Compound	Symmetry	Functional	Density [g/cm³]	Energy above competing phases [meV/atom]	Cohesive energy [eV/atom]
Zr2Ni2GaSb	I-42d	r²SCAN+rVV10	7.62	-77	5.40